compound & space group & system & functional & remark & result \\
\hline
Mg2Cd3S4Se & R3m & +1.5% biaxial strain in the (10-10) plane, other dimensions held & HSE06 & - & calculated smallest direct gap 1.984 eV; energy relative to the unstrained cell 4.416 meV/atom; mean in-plane stress, positive in tension 1.830 GPa \\
PdPtTe₂ & C2/m, monoclinic & - & SOGGA & - & volume 21 Å³ per atom \\
HfThCl₈ & I4̄m2, tetragonal & - & r2SCAN+SOC & doubtful: the cell and its end members may not have kept one structure & energy of mixing from ThCl4 and HfCl4 in the I41/amd structure 19.49 meV/atom \\
ordered Hf₀.₅Zr₂.₅Rh₂Cu & I4mm, tetragonal & +3% biaxial strain in the (110) plane & r2SCAN+SOC & - & volume 18 Å³ per atom \\
InGaAl₄As₆ & P3m1, trigonal & - & PBEsol & without LO-TO splitting & top optical phonon 373 cm⁻¹ \\
cubic MnZrF6 & Fm-3m & - & PET-OMat-S (machine-learned potential) & - & volume 18 Å³ per atom \\
ordered MgS₀.₈Se₀.₂ & R3m, rhombohedral & - & HSE06 & - & calculated smallest direct gap 3.727 eV \\
Ru₃Zr₂Si & P3̄m1, trigonal & - & SCAN+rVV10 & - & calculated band gap 0.1 eV \\